Computed values

Task: estimate the r2SCAN+rVV10 result for the band of the O-H stretch of hydrogen-bonded OH bonded to Si (one mode per cell) at the reacting site after the step O-H* + Hf(MeCp)2Me(OMe) → O-Hf(MeCp)Me(OMe)* + MeCpH on alpha-cristobalite SiO2 (101) surface carrying 4.9 × 10¹⁴ single silanols/cm² (lateral cell size 1.6 nm²) (remark: the product may have lower forms).
Answer: mean length of the stretching bonds 0.987 Å, Cartesian force constant between the bond's two atoms (along the bond) 37.4 eV/Å² and hydrogen-bond length from H to O 1.70 Å